DFT results

MgTi2O5 (C2/c) by r2SCAN+U (remark: the crystal is unstable) -> exothermicity of the reaction with ice 0.19 eV per molecule